Simulation summary

| Compound | Case | Method | Wiberg index of the scissile Hf–O bond to the leaving group | IAO-derived charge of the hafnium center [e] | IAO atomic charge on the departing O atom [e] |
|---|---|---|---|---|---|
| the second transition state in the aqueous cleavage of the Hf-O bond of Hf(OH)3-OY(OH)2(H2O) (a cluster model of doped or mixed HfO2) by H2O2 (keeping its O-O bond) | 3 further explicit waters, etchant at 1 mol/L, a path on which the metal first binds the new group; at this point: 2 H transfers | ωB97M-V/SMD//B3LYP-D4 | 0.51 | 1.73 | -0.83 |
| second transition state for breaking the Hf-O bond between Hf(OSiH3)2(OH) and OSiH3 with HCl in water, in a cluster model of hafnium silicate | 3 further explicit waters, etchant at 1 mol/L, its parts already together, a path on which the metal first binds the new group; at this point: 2 H transfers | ωB97M-V/SMD//B3LYP-D4 | 0.43 | 1.61 | -0.92 |